AlCCrTi in P-6m2, no. 187 by r2SCAN → largest local moment 1.47 μB, saturation magnetisation μ_0M_s 0.00 T, magnitude of the spin polarization at the Fermi level 0.0 %, min(E_non-FM) − EFM -23.9 meV per magnetic atom
OTeTh in P4/nmm, no. 129 by r²SCAN+rVV10 → ρ 9.58 g/cm3, formation energy with respect to competing phases -97 meV atom⁻¹, E_coh 6.86 eV atom⁻¹; vs experiment: density = 9.72 g/cm³ (PbFCl type, X-ray density, X-ray diffraction)
CuF2 in P42/n by constrained RPA (on PBEsol's bands without spin) → Hubbard parameter U of the frontier d bands in the constrained random-phase approximation 8.2 eV, on-site exchange interaction J of the frontier d bands in the constrained random-phase approximation 0.65 eV, frontier d-band interaction-to-bandwidth ratio U/W (cRPA) 3.09, energy cost of moving an electron between two ions divided by the hopping broadening of its orbitals 3.71
TlSbTe2 in P-1 by r²SCAN+rVV10 → ΔEf -0.21 eV atom⁻¹
Bi3Ca in Cmcm, no. 63 by r2SCAN → ρ 8.64 g/cm3, formation energy with respect to competing phases 59 meV atom⁻¹, E_coh 2.64 eV atom⁻¹, electronic DOS g(EF) 0.56 per eV per atom
O3U in Cmcm, no. 63 by HSE06 → calculated electronic band gap 3.89 eV; vs experiment: O3U (phase not stated): band gap = 2.3 eV
AgInS4Sn in I-4, no. 82 by r²SCAN+rVV10 → ΔEf -0.50 eV atom⁻¹
InO4V in I-4, no. 82 by r2SCAN → ΔEf -2.11 eV atom⁻¹
CuRh2SnZn4 in R3m, no. 160 by r2SCAN → ΔEf -0.26 eV atom⁻¹
cubic TeZn by a fit to the RPA's screening (on r²SCAN's bands) → inverse screening length 1.17 Å⁻¹
LaOs in P63/mmc, no. 194 by r²SCAN+rVV10 → magnetic moment 0.00 μB per atom
Ca2Cr2O5 in Ima2, no. 46 by r²SCAN+U+rVV10 → magnetic moment 0.00 μB per atom
MnFePt2 in P4/mmm by r2SCAN → modulus of rigidity 88 GPa, Young modulus 229 GPa
SrIn4 in C2/m by r2SCAN → calculated electronic band gap 0.00 eV
HKO4S in P21, no. 4, start: r²SCAN by GW (G0W0 from r²SCAN) → calculated electronic band gap 9.62 eV
EuNa5O4 in P-42m, no. 111 by r2SCAN → calculated electronic band gap 0.54 eV